When tetragonal ordered W0.5Mo0.5Rh (space group No. 139) is calculated with DFT-r2SCAN, the elastic constant C11 is 428 GPa, the elastic constant C12 is 281 GPa, the elastic constant C13 is 202 GPa, the elastic constant C33 is 509 GPa, the elastic constant C44 is 197 GPa and the elastic constant C66 is 257 GPa. When monoclinic Cs3Rb2TlCl6 (space group No. 12) is calculated with r²SCAN+rVV10, the elastic constant C44 is 18.7 GPa, the elastic constant C55 is 5.6 GPa, the elastic constant C66 is 4.0 GPa, the elastic constant C15 is 6.7 GPa, the elastic constant C25 is -3.8 GPa and the elastic constant C35 is -3.4 GPa.